Simulation summary

At the rev-vdW-DF2 level, solid Os(C5Me5)H5 (molecular crystal, space group P21212, 4 formula units per primitive cell) shows a mean Os-C bond length of 2.273 Å, a shortest intermolecular C-H contact of 2.69 Å, a shortest intermolecular H-H contact of 2.22 Å, a shortest intermolecular C-C contact of 3.74 Å and a shortest intermolecular Os-C contact of 4.26 Å.